Computed values

We ran transition-state theory with Eckart tunneling on PBE0-D3(BJ)//ωB97X-D3(BJ) on the exchange reaction AlH(CH3)2(g) + GeH4(g) → AlH2(CH3)(g) + GeH3CH3(g) (remark: not checked against measurements) and found that its common logarithm of the high-pressure limiting rate coefficient in cm³ molecule⁻¹ s⁻¹ at 100 °C is -28.3, its common logarithm of the high-pressure limiting rate coefficient in cm³ molecule⁻¹ s⁻¹ at 200 °C is -25.2, its common logarithm of the high-pressure limiting rate coefficient in cm³ molecule⁻¹ s⁻¹ at 300 °C is -23.2 and its common logarithm of the high-pressure limiting rate coefficient in cm³ molecule⁻¹ s⁻¹ at 400 °C is -21.7. When AlP (F-43m) with a substitutional tellurium concentration of 1.5×10²¹ cm⁻³ (6.25% of the phosphorus sublattice) (periodic array of neutral dopants, at the undoped r2SCAN lattice, no spin-orbit coupling) is calculated with HSE06 on r2SCAN geometries (remark: not checked against measurements), the carrier group velocity at the Fermi surface divided by that of the pristine host band, corrected for the array's zone folding is 1.06, the spectral weight retained by the unfolded band at EF is 87 %, the Te band character at EF is 4.7 % and the fraction of the band on the replaced host atom prior to doping, at the Fermi surface is 2.6 %. When the gas-phase dissociation Zr(NHMe)(NMe2)3⁻ → Zr(NHMe)(NMe2)2 + NMe2⁻ is calculated with ωB97M-V//ωB97X-D3(BJ) (remark: not checked against measurements; the ion is at best metastable), the E_diss at 0 K is 2.86 eV. We ran PBEsol ΔSCF on r2SCAN geometries on a Si-on-C antisite next to a vanadium-for-Si substitution in 4H-SiC (P63mc, no. 186) (4H polytype, charge +3, on the C site with 4 Si at 1.88 to 1.90 Å, atom: Si with 3 C at 1.83 to 1.94 Å and 1 V at 2.33 Å, 2.0 Å from the defect) (remark: such values missed their lab check; the frozen core may make Si's shifts 10 to 20% too large) and found that its Si 2p binding energy shift with respect to the corresponding site in the pristine bulk is 0.77 eV and its ΔEB(Si 2p) relative to the perfect-crystal Si site average is 0.74 eV. We ran DFT (r2SCAN) on an O atom (bonded to 2 In and 1 Zn at 1.89 to 2.08 Å) in non-crystalline In–Ga–Zn oxide with [In]:[Ga]:[Zn] = 2:1:3 (defect-free, quenched sample 6) (remark: such values missed their lab check; a learned potential made the glass) and found that its NQCC C_Q for ¹⁷O is 4.78 MHz and its η (EFG) is 0.57. We ran RPBE//r2SCAN+rVV10 on the reaction GaCl2* + H* → GaCl* + HCl(g) (elimination from an adsorbed fragment; the group's Cl leaves with the other site's H) at two bonded surface atoms (Al-H and N-GaCl2) on AlN(10-10) slab, otherwise clean (1.23 nm² cell) (remark: not checked against measurements; the products lie above the transition state; the saddle covers only part of the step; the surface rearranged as it relaxed) and found that its activation energy is 0.18 eV and its maximum rise in energy from any state to a later one on the full reaction and desorption profile is 1.46 eV. We ran r2SCAN+rVV10 on rev-vdW-DF2 geometries on an ordered monolayer of the phosphonic acid C12H27O3P (R-PO(OH)2 → RPO3H* + H*, R = dodecyl, H* on a surface anion) on adsorbate-free β-phase Ga2O3(010) (4.37 molecules per nm², 3 per cell) (remark: this kind of calculation missed its lab check; such changes were mostly too negative; protons moved, so the layer isn't quite the equation's product) and found that its surface-dipole contribution to the work function change on coating (vacuum-level step, no band bending) is -0.86 eV. When the reaction Mo(CH2CHCH2)Cp(CO)2* + O* → Mo(CH2CHCH2)Cp(CO)* + CO2* on Mo(321) precovered with 10.8 O per nm² (1.67 nm² cell) is calculated with harmonic transition-state theory on rev-vdW-DF2 (remark: this method missed its lab check on clean surfaces' barriers; an adsorbed state may be short-lived; it may split as it lands; the barrier may be far too high, as the path may not begin at the reactant's lowest pose; the layer rearranges into a higher form than its reference, and a lower one may exist; only an estimate, as no saddle converged; may be too fast, as any rise to the separated fragments isn't counted), the base-10 logarithm of the per-site forward rate constant in s⁻¹ at 200 °C and unit coverages is -13.9, the base-10 logarithm of the per-site forward rate constant in s⁻¹ at 300 °C and unit coverages is -9.4 and the base-10 logarithm of the per-site forward rate constant in s⁻¹ at 400 °C and unit coverages is -6.3. We ran ωB97M-V/C-PCM//B3LYP-D4 on the aqueous GaCl2(H2O)-AsH2 + HBr reaction (Ga–As cleavage, GaAs cluster model) (3 further explicit waters, etchant at 1 mol/L, its parts already together, a path on which the metal first binds the new group) (remark: this method missed its lab check; includes the metal's uptake of water; the metal may hold too few waters) and found that its relative free energy of the first TS at 25 °C (Ga–Br formation, Ga–O rupture and H transfer, separated reactants taken as zero) is 36.4 kJ mol⁻¹, its free energy of intermediate 1 (bond not yet cleaved, new ligand other than water bound to the metal) at 25 °C with respect to the separated reactants is -3.5 kJ mol⁻¹ and its G_rel of the 2nd TS (H transfer, 25 °C, reference: reactants at infinite separation) is 45.2 kJ mol⁻¹. When a free-standing (101) film of 6 cation layers cut from anatase (I41/amd) TiO2 (2×1 cell, bare, doped with 1 Ge for Ti per 39 Å² cell, dopants in the middle layers) is calculated with one-shot HSE06 on r2SCAN+rVV10 orbitals and geometries (remark: not checked against measurements), the solution energy (taking up rutile GeO2 and giving off rutile TiO2) is 0.394 eV per Ge. We ran HSE06 (relaxed in HSE06) on oxygen interstitial in low-density a-InGaZnO4 with a density of 4.75 g cm⁻³ (mean over sites, Fermi level at the conduction band minimum, against ½O2) (remark: a learned potential made the glass; not checked against measurements, and a related check on crystals missed) and found that its E_form, charge state -1 is 0.05 eV. When interstitial Ti (Ti_i) in c-BN (neutral, 1e20 defects/cm³) is calculated with r2SCAN + T-matrix and Boltzmann transport (remark: this method missed its lab check), the phononic thermal conductivity kph at 200 K is 479 W/mK, the phononic thermal conductivity kph at 400 K is 222 W/mK and the phononic thermal conductivity kph at 600 K is 186 W/mK. When the bond scission of adsorbed CH3CH2CHC that gives CH3CHCHC* and H* on iridium (100) is calculated with r2SCAN+rVV10//rev-vdW-DF2 (remark: not checked against measurements), the reaction energy with each species adsorbed separately is -0.50 eV. When the reaction Ti(CH3)Cl3* → Ti(CH2)Cl3* + H* on Al-terminated γ-TiAl(110) precovered with 3.7 CH3CH(CH2)CH3 per nm² (1.37 nm² cell) is calculated with harmonic transition-state theory on RPBE//rev-vdW-DF2 (remark: the barrier may be too high, as the path starts above the reactants' lowest state; the surface itself rearranges; the layer rearranges into a higher form than its reference, and a lower one may exist; may include a further rebuilding of the surface; any barrier to entering the layer is left out; may be too fast, as any rise to the separated fragments isn't counted), the log10 of the reactive sticking coefficient at 300 °C, neglecting site blocking by the layer is -28.1. We ran DFT (r2SCAN) on Ag on Zn's site next to Ga on Zn's site in wurtzite ZnO (P63mc) (charge 0) (remark: such values missed their lab check, which had only other elements) and found that its Zn 2p EB(defective) − EB(pristine) in the initial-state picture for an atom 3.6 Å from the defect centre is -0.14 eV, its Zn 2p EB(defective) − EB(pristine) in the initial-state picture for an atom 4.2 Å from the defect centre is -0.14 eV, its Zn 2p BE(defective) − BE(pristine), initial state only, 2-atom mean for the lower-valued of 2 kinds of site at 4.3 Å from the defect centre is -0.19 eV, its mean Zn 2p BE shift vs. defect-free bulk in the initial-state approximation (3 atoms 4.3 Å from the defect centre, higher-valued of 2 groups at this distance) is 0.23 eV and its Zn 2p EB(defective) − EB(pristine) in the initial-state picture for an atom 4.8 Å from the defect centre is -0.21 eV. We ran TASK on an O vacancy close to the o-Hf0.5Zr0.5O2(100)/a-SiO2 heterointerface (0.7 Å into the orthorhombic Hf0.5Zr0.5O2 from interface 1) (remark: one site in one model; the defect moves or rebonds away from this site; the same calculation in HSE06 missed its lab check) and found that its trap level Et(+2/0) referenced to EV of orthorhombic Hf0.5Zr0.5O2 is 4.45 eV. When a surface Hf atom (bonded to 6 O, and to O of the adsorbate; 1.1 Å below the adsorbate-free surface's top heavy atom) beside intact adsorbed H2O on bare (001) surface of monoclinic HfO2 (coverage 0.95 per nm²) is calculated with r2SCAN+rVV10 (remark: the surface is metastable, as it has a lower form; at best metastable, as a reacted form is lower), the shortest Hf–O bond length is 2.00 angstrom, the longest Hf–O bond length is 2.56 angstrom and the Hf–O(ads) bond length is 2.50 angstrom. We ran binary-encounter-Bethe (BEB) theory on G0W0 levels//ωB97X-D3(BJ) on gaseous AlBr3(py) (name: tribromo(pyridine)aluminium) (remark: not checked against measurements) and found that its position of the maximum in the electron ionisation cross-section is 65 eV. When Au on In's site in InAl3As4 (P-43m) (an ordered alloy, in the growth that favours it most, with chemical potentials relative to the elements of 0 eV for Au and -0.7 eV for In) is calculated with r2SCAN with HSE06 band edges (remark: not checked against measurements), the defect formation energy ΔHD,q (q = -1, EF = EV) is 2.51 eV, the defect formation energy ΔHD,q (q = -2, EF = EV) is 3.71 eV and the formation energy (EF = Eg/2) is 1.43 eV. When the H interstitial near the SiO2/4H-SiC(11-20) interface (1.5 Å into the 4H-SiC from interface 1, bonded to 1 C + 1 Si at charge +1, bonded to 2 Si at charge -1) is calculated with hybrid DFT (HSE06) (remark: one site in one model; this method missed its lab check), the thermodynamic transition level ε(+1/-1) relative to the 4H-SiC valence band maximum is 1.96 eV, the thermodynamic charge-transition level ε(+1/-1) below the conduction-band minimum of 4H-SiC is 1.18 eV, the Et − Ev (+1/-1), a-SiO2 is 4.36 eV and the thermodynamic transition level (+1/-1), energy below the conduction band minimum of amorphous SiO2 is 3.11 eV. When an O atom (neighbours In at 2.09 Å (which has 6 O), In at 2.10 Å (5 O), In at 2.11 Å (6 O)) in non-crystalline In–Ga–Zn oxide with [In]:[Ga]:[Zn] = 4:1:1 (defect-free, quenched sample 5, 1 eV broadening, energy scale calibrated to ZnO's measured peak) is calculated with r2SCAN with a full core hole (remark: not checked against measurements; a learned potential made the glass), the maximum cross-section σ_max of the 1st of 2 O K-edge absorption peaks is 1.13 Mb and the O K-edge XAS peak cross-section (peak 2 of 2) is 0.77 Mb. When Na on Al's site in Ni2Al3 (P-3m1) (the lowest of the inequivalent sites, rich limits set by the pure elements or spontaneous vacancies, ignoring other compounds) is calculated with RPBE on r2SCAN geometries (remark: not checked against measurements), the Na impurity formation energy in the Ni-rich limit, referenced to bulk Na is 1.93 eV and the Na impurity formation energy in the Al-rich limit, referenced to bulk Na is 2.92 eV. We ran RPBE on r2SCAN+rVV10 geometries on a shorted VN/PbZr0.5Ti0.5O3/VN ferroelectric capacitor (tetragonal P4mm film, all layers (001)-oriented) (17 cation planes thick, ending in PbO, ordered alloy, rock-salt VN strained to fit the film, abrupt single-domain model) (remark: the same calculation in r2SCAN+rVV10 missed its lab check; carriers spilled into the film in r2SCAN+rVV10, so barriers and fields reflect a pinned band edge, not the interface; includes any change in the interface's bonding) and found that its Φn(P away from electrode) − Φn(P toward electrode) is -0.56 eV. When Co/Si-terminated CoSi2(110) with adsorbed CH3CCCHCCHCH is calculated with rev-vdW-DF2, the Bader charge on the adsorbate (net) is -2.25 e, the Δφ on adsorption at 1.21 nm² per adsorbate is -0.78 eV and the largest harmonic frequency of the adsorbed species is 3046 cm-1. We ran rev-vdW-DF2 on subsurface B_i in Cu(100) (1.7 B atoms/nm², most stable site 2.15 to 4.3 Å deep) and found that its lowest of the three B normal-mode frequencies in a rigid host is 563 cm-1, its B vib. freq. (fixed host, 2nd highest of 3 modes) is 611 cm-1 and its highest of the three B normal-mode frequencies in a rigid host is 616 cm-1. When the gas-phase reaction TiBr(OMe)3 → TiBr(OMe)2 + OMe is calculated with a collision-limit estimate on ωB97M(2)//PBE0-D3(BJ) (remark: not checked against measurements), the upper bound on log10(k∞/s⁻¹) at 200 °C is -24.1, the upper bound on log10(k∞/s⁻¹) at 300 °C is -16.5 and the upper bound on log10(k∞/s⁻¹) at 400 °C is -11.1. We ran RPBE on a Hf adatom on Pt(100) (remark: the same calculation in r2SCAN+rVV10 missed its lab check on metal adatoms) and found that its E_ads (vs. isolated atom, negative = bound) is -8.557 eV. When a free-standing (100) film of 6 cation layers cut from cubic (fluorite, Fm-3m) CeO2 (with 1 × (O added as a peroxide) on each face per 29 Å² cell) is calculated with r2SCAN+rVV10 (remark: not checked against measurements), the average cation Bader charge in cation layer 1 from the surface (averaged over both surfaces) is 2.34 e, the average cation Bader charge in cation layer 2 from the surface (averaged over both surfaces) is 2.38 e and the average cation Bader charge in cation layer 3 from the surface (averaged over both surfaces) is 2.38 e. We ran DFT (r2SCAN) on Ru diffusion along the Cu(111)/Ta-terminated WC-type TaN(0001) coincidence interface (matched at 4:3 surface cells, rotated by 30°, TaN strained by -0.6% and -0.6%) (remark: this method missed its lab check; an idealized interface; may depend on the cell's width) and found that its segregation energy from the energetically most favorable site in bulk copper (negative if exothermic) is -1.05 eV. When a Ga-for-Zr substitution next to a Nb-for-Zr substitution (Ga_Zr–Nb_Zr) in baddeleyite (ZrO2) (in its lowest form at each charge) is calculated with DD-r2SCAN (remark: not checked against measurements), the V_rel (q = -1, EF = VBM) is -2.9 Å^3 and the relaxation volume for q = -1, EF at the CBM is -3.2 Å^3. We ran RPBE//rev-vdW-DF2 on the reaction TiCpCl3* + SiCl3* → TiCpCl2* + SiCl4* on Si/Ti-terminated C54-TiSi2(131) (axes a < b < c) (remark: this method puts whole depositions too far uphill) and found that its reaction energy with each species adsorbed separately is 0.46 eV. We ran PW6B95-D3(BJ)//ωB97X-D3(BJ) on an intermediate of the gas-phase ligand exchange NbH3Cp2 + AlH3 → NbH4Cp + AlH2Cp (singlet, with both the old and the new bonds) (remark: not checked against measurements) and found that its enthalpy relative to the separated reactants at 298 K is -6.7 kJ mol⁻¹.